Calculated properties

[r2SCAN+rVV10] PuZnBa₂S₅ [Cmc2₁]: Ba 5p orbital occupancy per atom = 6.0, mean energy of the filled barium 5p states measured from the valence band edge = -11.86 eV, Zn 3d orbital occupancy per atom = 10, mean energy of the filled zinc 3d states measured from the valence band edge = -6.12 eV, Pu 6d orbital occupancy per atom = 2.5, Pu 5f orbital occupancy per atom = 5.1
[r²SCAN] Zr₄Mg₅Sc₄ [I4/m]: Sc 3d orbital occupancy per atom = 1.9, occupied Sc 3d band center relative to the Fermi level = -1.01 eV, Zr 4d orbital occupancy per atom = 3.3, occupied Zr 4d band center relative to the Fermi level = -1.30 eV
[r²SCAN] InBF4 [Pmn21]: F 2p orbital occupancy per atom = 5.5, mean energy of the filled fluorine 2p states measured from the valence band edge = -4.56 eV
[r2SCAN+rVV10] Zr₄CuTe₈ [F4̄3m]: Te 5p orbital occupancy per atom = 4.5, occupied Te 5p band center relative to the Fermi level = -3.12 eV
[r2SCAN+rVV10] Ag₂RbICl₆ [P1]: Rb 4p orbital occupancy per atom = 6.0, mean energy of the filled rubidium 4p states measured from the valence band edge = -9.68 eV, Ag 4d orbital occupancy per atom = 9.9, mean energy of the filled silver 4d states measured from the valence band edge = -2.13 eV, I 5p orbital occupancy per atom = 4.0, Cl 3p orbital occupancy per atom = 5.5
[r²SCAN] In₄CuIr [I4/mcm]: In 5p orbital occupancy per atom = 2.0, occupied In 5p band center relative to the Fermi level = -3.71 eV
[r2SCAN+rVV10] FrSeH [I4/m]: H 1s orbital occupancy per atom = 0.7, mean energy of the filled hydrogen 1s states measured from the valence band edge = -4.88 eV, Se 4p orbital occupancy per atom = 4.9, mean energy of the filled selenium 4p states measured from the valence band edge = -1.10 eV
[r2SCAN+rVV10] C₁₀H₁₀CrO₅S [P1̄]: Cr 3d orbital occupancy per atom = 5.4, mean energy of the filled chromium 3d states measured from the valence band edge = -1.75 eV, H 1s orbital occupancy per atom = 0.7, mean energy of the filled hydrogen 1s states measured from the valence band edge = -5.09 eV, C 2p orbital occupancy per atom = 2.6, mean energy of the filled carbon 2p states measured from the valence band edge = -5.29 eV
[r²SCAN] HgTh₂ [I4/mcm]: Th 6d orbital occupancy per atom = 3.1, occupied Th 6d band center relative to the Fermi level = -1.26 eV, Th 5f orbital occupancy per atom = 0.4, occupied Th 5f band center relative to the Fermi level = -0.77 eV, Hg 5d orbital occupancy per atom = 9.8, occupied Hg 5d band center relative to the Fermi level = -7.78 eV
[r²SCAN] NaCsC₂ [Pbcm]: Cs 5p orbital occupancy per atom = 5.9, mean energy of the filled cesium 5p states measured from the valence band edge = -7.90 eV, C 2p orbital occupancy per atom = 3.3, mean energy of the filled carbon 2p states measured from the valence band edge = -1.23 eV
[r²SCAN] Zn₂Cu₂Sr [C2/c]: Cu 3d orbital occupancy per atom = 9.8, occupied Cu 3d band center relative to the Fermi level = -3.21 eV, Zn 3d orbital occupancy per atom = 10, occupied Zn 3d band center relative to the Fermi level = -7.35 eV
[r2SCAN+U] Mn₃MgCu₂O₈ [P4₃32]: Cu 3d orbital occupancy per atom = 9.7, mean energy of the filled copper 3d states measured from the valence band edge = -1.37 eV, Mn 3d orbital occupancy per atom = 4.8, mean energy of the filled manganese 3d states measured from the valence band edge = -5.04 eV, O 2p orbital occupancy per atom = 5.1, mean energy of the filled oxygen 2p states measured from the valence band edge = -4.56 eV
[r²SCAN] TbP (terbium monophosphide) [Fm3̄m]: Tb 5d orbital occupancy per atom = 2.0, P 3p orbital occupancy per atom = 3.9, occupied P 3p band center relative to the Fermi level = -2.14 eV
[r2SCAN+rVV10] CoDy₅Sb₂ [Pnma]: Sb 5p orbital occupancy per atom = 3.8, occupied Sb 5p band center relative to the Fermi level = -3.16 eV
[r²SCAN] Ca8In2Bi [Immm]: In 5s orbital occupancy per atom = 1.6, occupied In 5s band center relative to the Fermi level = -5.49 eV, In 5p orbital occupancy per atom = 3.9, occupied In 5p band center relative to the Fermi level = -1.45 eV, Bi 6s orbital occupancy per atom = 1.8, occupied Bi 6s band center relative to the Fermi level = -11.46 eV
[r²SCAN] Ir₆Ru₂Fe [C2/m]: Fe 3d orbital occupancy per atom = 6.5, occupied Fe 3d band center relative to the Fermi level = -3.45 eV, Ru 4d orbital occupancy per atom = 7.2, occupied Ru 4d band center relative to the Fermi level = -3.25 eV, Ir 5d orbital occupancy per atom = 7.8, occupied Ir 5d band center relative to the Fermi level = -3.86 eV